Simulation summary

Crystal & Symmetry & Method & Crystallographic density D_x [g/cm3] & Energy above the convex hull of competing phases [meV atom⁻¹] & Cohesion energy [eV per atom] & Total density of states (TDOS) at E_F [per eV per atom] \\
\hline
titanium niobium carbide Ti3Nb2C & I4/mmm, #139 & r2SCAN & 6.16 & 98 & 6.03 & 0.94 \\